DFT results

| crystal | symmetry | system | functional | conduction band minimum below the vacuum level [eV] |
|---|---|---|---|---|
| In3AsSb2 | Imm2 | (010) surface, 13.5 Å film | GGA-PBEsol | 4.27 |